First-principles data

Cu5SnAs (space group P4/mmm), neutral As vacancy, 28-atom cell by TM => density of states within about 0.4 eV of the Fermi energy 0.293 states/eV per atom
purple gold (Al2Au) by optB88-vdW => density of states within about 0.4 eV of the Fermi energy 0.290 states/eV per atom
C2Ge5Si5 (space group P1), Ga on the Si site (site 5 of 5), 1 in 10 by PBEsol => density of states within about 0.4 eV of the Fermi energy 0.148 states/eV per atom
As4B5Ga3N4 (space group Cm), neutral Ga-on-As antisite defect (site 4 of 4), 32-atom cell by rMS-RPBEl => density of states within about 0.4 eV of the Fermi energy 0.061 states/eV per atom
Al2NbTi (space group I-4m2), Ge on the Al site (site 1 of 2), 1 in 18 by PBEsol => density of states within about 0.4 eV of the Fermi energy 0.661 states/eV per atom
Hf3S4Te2 (space group C2/m), Nb on the Hf site (5-fold site), 1 in 9 by rev-vdW-DF2 => density of states within about 0.4 eV of the Fermi energy 0.282 states/eV per atom
Ge6Hf5Mo5 (space group P321), neutral Mo vacancy (13-fold site), 32-atom cell by PBEsol => density of states within about 0.4 eV of the Fermi energy 0.640 states/eV per atom
AsMgRu (space group Pnma) by PBEsol => density of states within about 0.4 eV of the Fermi energy 0.447 states/eV per atom
LaMgSb2 (space group P4/nmm), neutral Sb vacancy (8-fold site), 64-atom cell by r2SCAN => density of states within about 0.4 eV of the Fermi energy 0.466 states/eV per atom
Ba2O10Ru3 (space group P-1), neutral interstitial H atom, 30-atom cell by r2SCAN => density of states within about 0.4 eV of the Fermi energy 0.520 states/eV per atom
AuC2Ti4Zn (space group P-6m2), N on the C site, 1 in 8 by r2SCAN => density of states within about 0.4 eV of the Fermi energy 0.610 states/eV per atom
Nb3Si2 (space group P4/mbm), Ca on the Nb site (6-fold site), 1 in 18 by rMS-RPBEl => density of states within about 0.4 eV of the Fermi energy 0.502 states/eV per atom
La3Pd (space group Cmcm), neutral La vacancy (14-fold site), 24-atom cell by optB88-vdW => density of states within about 0.4 eV of the Fermi energy 1.281 states/eV per atom
Rb2Mo3As3 (space group P-6m2), K substituting for Rb (site 1 of 2), 1 in 8 by r2SCAN+D3(BJ)-ATM => density of states within about 0.4 eV of the Fermi energy 0.495 states/eV per atom
AlSbSe4 (space group C2/m), neutral Al vacancy, 36-atom cell by r2SCAN+D3(BJ)-ATM => density of states within about 0.4 eV of the Fermi energy 0.274 states/eV per atom
F5Pd (space group C2/c), neutral interstitial H atom, 36-atom cell by rVV10 => density of states within about 0.4 eV of the Fermi energy 0.829 states/eV per atom